When IrFeMg (space group Imma, no. 74) is calculated with DFT-r2SCAN, the calculated density is 9.80 g/cc, the energy above the lowest-energy combination of other phases is 49 meV/atom, the cohesive energy is 4.74 eV atom⁻¹ and the DOS at E_F is 0.55 per eV per atom. When ZnB4O7 (space group Cmcm, no. 63) is calculated with DFT-r2SCAN, the calculated density is 4.05 g/cc, the energy above the lowest-energy combination of other phases is 22 meV/atom and the cohesive energy is 6.26 eV atom⁻¹. We ran DFT-r2SCAN on Cu2MgGeTe4 (space group I-42m) and found that its calculated density is 5.36 g/cc, its energy above the lowest-energy combination of other phases is 28 meV/atom and its cohesive energy is 3.14 eV atom⁻¹. When Cr3GeN (space group P-421m) is calculated with DFT-r2SCAN, the calculated density is 6.41 g/cc, the energy above the lowest-energy combination of other phases is 33 meV/atom, the cohesive energy is 4.14 eV atom⁻¹ and the DOS at E_F is 0.47 per eV per atom. We ran DFT-r2SCAN on Al2Sr3O6 (space group C2/c, no. 15) and found that its calculated density is 4.44 g/cc, its energy above the lowest-energy combination of other phases is 70 meV/atom and its cohesive energy is 5.83 eV atom⁻¹. We ran DFT-r2SCAN on pyrochlore Pt2Y2O7 and found that its calculated density is 8.55 g/cc, its energy above the lowest-energy combination of other phases is -120 meV/atom and its cohesive energy is 5.84 eV atom⁻¹. When Mn2V3O8 (space group C2/m) is calculated with DFT-r2SCAN, the calculated density is 4.68 g/cc, the energy above the lowest-energy combination of other phases is 37 meV/atom and the cohesive energy is 5.75 eV atom⁻¹. When Ga2Ni9Fe (space group P4/mmm, no. 123) is calculated with DFT-r2SCAN, the calculated density is 9.10 g/cc, the energy above the lowest-energy combination of other phases is -1 meV/atom, the cohesive energy is 4.58 eV atom⁻¹ and the DOS at E_F is 0.46 per eV per atom.